Calculated properties

| crystal | space group | case | functional | remark | result |
|---|---|---|---|---|---|
| SnO2 (P42/mnm) with P on 6.25% of the Sn sites (1.7×10²¹ cm⁻³) | - | periodic array of neutral dopants, at the undoped r2SCAN lattice, no spin-orbit coupling | r²SCAN | not checked against measurements; the Fermi level is uncertain | Fermi level position with respect to the conduction band edge (E_F − E_c) 1.620 eV |
| amorphous indium-zinc oxide (2:1 In:Zn) | - | In atom (bonded to 4 O; to 5 O without the defect; 2.74 Å from the defect) at an O vacancy (charge +2; the missing O was bonded to 3 In and 1 Zn; nearest metals In at 2.1 Å, In at 2.2 Å, Zn at 2.3 Å, In at 2.7 Å and Zn at 3.2 Å) | r²SCAN | not checked against measurements; a learned potential made the glass; includes a lasting rearrangement of the glass; without the cell's charged background, about 0.2 eV higher per unit of positive charge; with the core hole its sign may differ | ΔE_B(In 1s, initial state) with respect to the pristine-film In average 0.47 eV; initial-state ΔBE(In 1s) vs. the same atom without the defect 0.52 eV |
| gas-phase DEA pathway of Fe(CO)4(PH3) with Fe(CO)4⁻ as the ionic fragment and PH3 as the neutral fragment | - | - | r2SCAN-D4//ωB97X-D3(BJ) | not checked against measurements; the double hybrid and the other functionals disagree | thermochemical threshold at 0 K -1.05 eV |
| beta-Ga2O3 | C2/m | C on O's site next to F on O's site, charge 0, spin 1/2, on the O site with 3 Ga at a mean 1.91 Å and the O site with 3 Ga at a mean 1.87 Å, about C1 symmetry, nucleus: O with 3 Ga at 1.84 to 1.95 Å, 2.81 Å from the atom with the most spin | r2SCAN on HSE06 geometries | this charge is never the stable one; in a test radical the isotropic part was over 25% off the all-electron value | ¹⁷O isotropic hyperfine coupling constant -29.0 MHz; electron–nuclear dipolar coupling constant T for ¹⁷O (A∥ = A_iso + 2T) -6.98 MHz |
| one Ar atom on free-standing monolayer h-BN with a four-atom hole (one N and its three neighbours) whose 6 rim atoms each carry one H | - | - | r2SCAN+rVV10 | r2SCAN+rVV10 missed its lab check on the few such cases measured | energy of the penetration transition state with respect to the free gas 1.68 eV; adsorption energy E_ads in the physisorbed state (negative when bound) -0.128 eV; ΔE‡ for passage through the sheet from the physisorption well 1.81 eV |
| interstitial H in amorphous In-Ga-Zn oxide (In:Ga:Zn = 4:2:3) | - | mean over sites | DD-PBE0 | a learned potential made the glass; not checked against measurements; some of its traps are shallow in r2SCAN, and may ionise in a larger cell | total energy of the O–H configuration with two electrons trapped nearby minus that of the hydride, both at charge -1 -0.43 eV |
| amorphous Ga-Zn oxide (Ga:Zn = 2:1) | - | O atom (bonded to 1 Ga and 2 Zn; 3.25 Å from the defect) at an O vacancy (charge +2; the missing O was bonded to 1 Ga and 2 Zn; nearest metals Ga at 1.9 Å, Zn at 2.9 Å, Ga at 2.9 Å, Zn at 3.0 Å and Zn at 3.1 Å) | r²SCAN | not checked against measurements; a learned potential made the glass; without the cell's charged background, about 0.2 eV higher per unit of positive charge; with the core hole its sign may differ | ΔE_B(O 1s, initial state) with respect to the pristine-film O average 0.02 eV; initial-state ΔBE(O 1s) vs. the same atom without the defect 0.45 eV |
| gas-phase reaction Ni(EtCp)2 → NiH(EtCp) + cyclo[C(CHCH3)CHCHCHCH] | - | - | r2SCAN-D4//PBE0-D3(BJ) | not checked against measurements | reaction enthalpy Δ_rH at T = 298 K 263.3 kJ mol⁻¹ |
| oxidation reaction between H2SO5(aq) and the silicon-carbon bond of Si(OSiH3)3-CH3 (cluster representation of a low-permittivity organosilicate) | - | 3 additional explicit water molecules, 1 M preassociated etchant, stepwise oxidation | r2SCAN-D4/SMD//B3LYP-D4 | this method missed its lab check | Gibbs free energy barrier at 25 °C (largest rise from the reactants or any preceding minimum) 120.6 kJ mol⁻¹; decadic logarithm of the Eyring–Polanyi rate per bond in s⁻¹ at 25 °C with the pre-formed etchant complex at 1 mol dm⁻³ -8.3 |
| cubic Y2O3 | No. 206 | Y vacancy, lowest-energy structure taken separately for each charge | HSE06 | not checked against measurements | V_rel (q = 0) 5.1 Å³ |
| Ti replacing Hf in the TiN(001)/m-HfO2(010)/TiN(001) stack with 3.7 additional O per square nanometre | - | monoclinic HfO2 region, 10.6 Å away from the last atomic plane of the electrode at interface 2, bonded to 7×O, 9.4×10¹³ cm⁻² | r²SCAN | one site in one model | defect charge state in electronic equilibrium with the electrode 0.00 e; ΔN_Bader of the electrode due to the defect (positive for electrons gained) -0.01; net Bader charge of the Ti atom 2.35 e; distance from the Ti atom to its nearest bonded neighbour, O 1.87 Å |
| SiMe2(NMe2)2 adsorbed on AlN(0001), with NH2 on three in four of the top Al atoms and NH3 on the rest | - | adsorbed as the whole molecule, 1.00 per square nanometre | r2SCAN+rVV10 | the slab has an unscreened polarization field | adsorbate charge state from Bader charge analysis (net charge, electron gain negative) 0.00 e; ΔE_vac on adsorption -0.20 eV |